Simulation summary

LAK + Boltzmann transport with a constant mean free path predicts that Pd3Ca2Ge (R-3m) (geometry optimized at the r²SCAN level) (remark: the same calculation in r2SCAN missed its lab check; a component's sign depends on the scattering that is assumed) has a normal Hall coefficient at 295 K (low field along a, negative for n-type conduction) of -2.91 ×10⁻¹⁰ m³/C, a weak-field ordinary Hall constant at 295 K for a c-axis field (positive if hole-like) of 1.45 ×10⁻¹⁰ m³/C and an ordinary ⟨RH⟩ (295 K, B → 0, orientation average) of -1.46 ×10⁻¹⁰ m³/C.
r2SCAN + Boltzmann transport with a constant mean free path gives Heusler SnNi2Mg (geometry optimized at the r²SCAN level) (remark: this method missed its lab check) a low-field ordinary Hall constant at 295 K (positive if hole-like) of 0.631 ×10⁻¹⁰ m³/C.
PBEsol + Boltzmann transport with a constant relaxation time gives half-Heusler PbAuY (geometry optimized at the r²SCAN level) (remark: the same calculation in r2SCAN missed its lab check on Hall coefficients for a constant mean free path; its Fermi surface is small, so slight doping could change this greatly; it has a gap, or nearly one, in some functional, so may be no metal; the mean Hall coefficient's sign depends on the scattering that is assumed) a low-field ordinary Hall constant at 295 K (positive if hole-like) of -119 ×10⁻¹⁰ m³/C.
HSE06 + Boltzmann transport with a constant relaxation time gives PdLi (P-6m2) (geometry optimized at the r²SCAN level) (remark: the same calculation in r2SCAN missed its lab check on Hall coefficients for a constant mean free path; so anisotropic that a polycrystal's value can lie far from the mean) a normal Hall coefficient at 295 K (low field along a, negative for n-type conduction) of -1.30 ×10⁻¹⁰ m³/C, a weak-field ordinary Hall constant at 295 K for a c-axis field (positive if hole-like) of -1.64 ×10⁻¹⁰ m³/C and an ordinary ⟨RH⟩ (295 K, B → 0, orientation average) of -1.41 ×10⁻¹⁰ m³/C.